{"formula": "KMg4As3 (potassium magnesium arsenide)", "sg": "R-3m", "xc": "r2SCAN+rVV10", "energy separation between the two highest valence bands [eV]": 0.00}
{"formula": "Na2GeOSe2", "sg": "Cmc21", "xc": "r2SCAN meta-GGA", "energy separation between the two highest valence bands [eV]": 0.31}
{"formula": "TlCaErBr6 (thallium calcium erbium bromide)", "sg": "P-31c", "xc": "r2SCAN+rVV10", "energy separation between the two highest valence bands [eV]": 0.39}
{"formula": "TaOsSb (tantalum osmium antimonide)", "sg": "F-43m", "xc": "r2SCAN meta-GGA", "energy separation between the two highest valence bands [eV]": 0.00}
{"formula": "Ba2Sr3CaS6", "sg": "C2/m", "xc": "r2SCAN+rVV10", "energy separation between the two highest valence bands [eV]": 0.00}
{"formula": "Mg2SbH", "sg": "P2_1/m", "xc": "r2SCAN meta-GGA", "energy separation between the two highest valence bands [eV]": 0.25}
{"formula": "VAsO4", "sg": "Pnna", "xc": "r2SCAN meta-GGA", "energy separation between the two highest valence bands [eV]": 0.00}
{"formula": "Cs2SiCl6", "sg": "Fm-3m", "xc": "r2SCAN+rVV10", "energy separation between the two highest valence bands [eV]": 0.00}
{"formula": "CuS3Br", "sg": "Pmna", "xc": "r2SCAN meta-GGA", "energy separation between the two highest valence bands [eV]": 0.00}
{"formula": "YAgSe2 (yttrium silver selenide)", "sg": "P-3m1", "xc": "r2SCAN meta-GGA", "energy separation between the two highest valence bands [eV]": 0.00}
{"formula": "CsInSiO4", "sg": "Imm2", "xc": "r2SCAN meta-GGA", "energy separation between the two highest valence bands [eV]": 0.05}
{"formula": "Nb2Rh2InSb (niobium rhodium indium antimonide)", "sg": "I-42d", "xc": "r2SCAN meta-GGA", "energy separation between the two highest valence bands [eV]": 0.00}